Simulation summary

Sn3Sb2Se6 (P-31m) by r²SCAN → density of electronic states g(E) within roughly 0.4 eV on either side of the Fermi level 0.139 states/eV per atom
zirconium dialuminide (P6/mmm) by HSE12s → density of electronic states g(E) within roughly 0.4 eV on either side of the Fermi level 0.358 states/eV per atom, highest phonon frequency at q = 0 for the cell used in the calculation 433.1 cm⁻¹
PtPd₂Tl (C2/m) by HSE → density of electronic states g(E) within roughly 0.4 eV on either side of the Fermi level 0.547 states/eV per atom
RbTaF₃ (Pm3̄m) by r²SCAN (remark: doubtful: a missing or small moment may come from starting with too little spin, or none) → density of electronic states g(E) within roughly 0.4 eV on either side of the Fermi level 0.936 states/eV per atom
Ba₃Cu₂AgO₆ (C2/m) by MS-B86bl → density of electronic states g(E) within roughly 0.4 eV on either side of the Fermi level 0.172 states/eV per atom
GePb₃C₃Sn (Cm) by PBEsol+D3(BJ) → density of electronic states g(E) within roughly 0.4 eV on either side of the Fermi level 0.107 states/eV per atom
Ga₃AlN₂SbP (Cm) by revTPSS → density of electronic states g(E) within roughly 0.4 eV on either side of the Fermi level 0.214 states/eV per atom
Co3Al (I4/mmm) by GGA-PBEsol → density of electronic states g(E) within roughly 0.4 eV on either side of the Fermi level 1.174 states/eV per atom, electron spin polarization in an energy window around EF -63.56 %, largest local spin magnetic moment μ_spin 1.706 μ_B
Pd₉Cd₂In (P3̄m1) by optPBE-vdW → density of electronic states g(E) within roughly 0.4 eV on either side of the Fermi level 0.897 states/eV per atom, formation energy referenced to the Pm3̄m phases of Pd₃In and Pd₃Cd 0.921 meV per atom
Ti₃W₂Al (P4/mmm) by optB88-vdW → density of electronic states g(E) within roughly 0.4 eV on either side of the Fermi level 1.009 states/eV per atom
Ca2Mg2SiGe5 (Pm) by r2SCAN+D3(BJ) → density of electronic states g(E) within roughly 0.4 eV on either side of the Fermi level 0.192 states/eV per atom, formation energy referenced to the Pmn21 phases of CaMgSi₃ and CaMgGe₃ -19.12 meV per atom
PdPt₂Cu (P4/mmm) by HISS (remark: doubtful) → density of electronic states g(E) within roughly 0.4 eV on either side of the Fermi level 0.561 states/eV per atom, formation energy referenced to the Pm3̄m phases of Pd₃Cu and Pt₃Cu 17.51 meV per atom
TiPdGe (Pnma) by r²SCAN → density of electronic states g(E) within roughly 0.4 eV on either side of the Fermi level 0.414 states/eV per atom, Voigt–Reuss–Hill shear modulus 75.87 GPa, VRH Young's modulus 197.4 GPa, Poisson's ratio (Hill) 0.301, speed of sound (longitudinal, polycrystalline) 5.734 km s⁻¹, isotropic aggregate VS 3.059 km s⁻¹
Si₆CSn₄Ge (P1) by GGA-PBEsol → density of electronic states g(E) within roughly 0.4 eV on either side of the Fermi level 0.113 states/eV per atom, highest phonon frequency at q = 0 for the cell used in the calculation 646.3 cm⁻¹, formation energy referenced to the C2 phases of Si₆CGe₅ and Si₆CSn₅ 21.51 meV per atom
Hf₄IrAu (P4/mmm) by HSE → density of electronic states g(E) within roughly 0.4 eV on either side of the Fermi level 0.394 states/eV per atom
CoPt₄Zn (P4/mmm) by HSE → density of electronic states g(E) within roughly 0.4 eV on either side of the Fermi level 0.351 states/eV per atom, electron spin polarization in an energy window around EF -5.80 %, largest local spin magnetic moment μ_spin 2.461 μ_B